First-principles data

| compound | symmetry | system | functional | result |
|---|---|---|---|---|
| 4H-SiC | P63mc | Si on C's site next to interstitial O, 4H polytype, charge -2, Cs symmetry, atom: the defect's O, with 3 Si as neighbours | HSE06 at r2SCAN's lattice | Einstein frequency along the stiffest axis (all other atoms fixed) 697 cm-1 |
| Si | - | substitutional oxygen dopant, charge -1, C2v symmetry, atom: the defect's O, with 2 Si as neighbours | DFT (r2SCAN) | Einstein frequency along the stiffest axis (all other atoms fixed) 795 cm-1; second-highest vibrational wavenumber from the single-atom partial Hessian (all other atoms frozen) 290 cm-1; lowest principal Einstein frequency of the atom with the rest of the lattice held fixed 200 cm-1 |
| α-quartz SiO2 | P3221 | B on Si's site next to interstitial F, charge -1, C1 symmetry, atom: the defect's B, with 3 O as neighbours | DFT (r2SCAN) | Einstein frequency along the stiffest axis (all other atoms fixed) 1136 cm-1; second-highest vibrational wavenumber from the single-atom partial Hessian (all other atoms frozen) 1124 cm-1; lowest principal Einstein frequency of the atom with the rest of the lattice held fixed 556 cm-1 |
| monoclinic HfO2 | P21/c | substitutional phosphorus impurity at the oxygen site, charge -1, at a 3-fold site of O, C1 symmetry, atom: the defect's P, with 4 Hf and 7 O as neighbours | DFT (r2SCAN) | Einstein frequency along the stiffest axis (all other atoms fixed) 529 cm-1; second-highest vibrational wavenumber from the single-atom partial Hessian (all other atoms frozen) 325 cm-1; lowest principal Einstein frequency of the atom with the rest of the lattice held fixed 285 cm-1 |
| beta-Si3N4 | - | complex formed by an interstitial hydrogen atom and a substitutional phosphorus impurity at the silicon site, charge -2, C1 symmetry, atom: the defect's H, with 1 N as neighbours | DFT (r2SCAN) | Einstein frequency along the stiffest axis (all other atoms fixed) 3216 cm-1; second-highest vibrational wavenumber from the single-atom partial Hessian (all other atoms frozen) 1124 cm-1; lowest principal Einstein frequency of the atom with the rest of the lattice held fixed 656 cm-1 |
| monoclinic ZrO2 | P21/c | interstitial F next to interstitial H, charge +1, C1 symmetry, atom: the defect's H, with 1 O and 1 Zr as neighbours | DFT (r2SCAN) | Einstein frequency along the stiffest axis (all other atoms fixed) 3480 cm-1; second-highest vibrational wavenumber from the single-atom partial Hessian (all other atoms frozen) 848 cm-1; lowest principal Einstein frequency of the atom with the rest of the lattice held fixed 768 cm-1 |
| corundum (Al2O3) | - | substitutional beryllium impurity at the aluminum site, charge +1, C1 but nearly C3 symmetry, atom: the defect's Be, with 3 O as neighbours | DFT (r2SCAN) | Einstein frequency along the stiffest axis (all other atoms fixed) 790 cm-1; second-highest vibrational wavenumber from the single-atom partial Hessian (all other atoms frozen) 762 cm-1; lowest principal Einstein frequency of the atom with the rest of the lattice held fixed 399 cm-1 |
| monoclinic Ga2O3 | - | complex formed by a substitutional zinc impurity at the gallium site and a substitutional carbon impurity at the oxygen site, charge +3, at a 4-fold site of Ga and a 3-fold site of O, C1 symmetry, atom: the defect's C, with 3 O as neighbours | DFT (r2SCAN) | Einstein frequency along the stiffest axis (all other atoms fixed) 1303 cm-1; second-highest vibrational wavenumber from the single-atom partial Hessian (all other atoms frozen) 1184 cm-1; lowest principal Einstein frequency of the atom with the rest of the lattice held fixed 693 cm-1 |
| AlN | - | complex formed by a substitutional germanium impurity at the aluminum site and a substitutional carbon impurity at the nitrogen site, charge +1, Cs symmetry, atom: the defect's C, with 1 Ge and 3 Al as neighbours | DFT (r2SCAN) | Einstein frequency along the stiffest axis (all other atoms fixed) 760 cm-1; second-highest vibrational wavenumber from the single-atom partial Hessian (all other atoms frozen) 610 cm-1; lowest principal Einstein frequency of the atom with the rest of the lattice held fixed 537 cm-1 |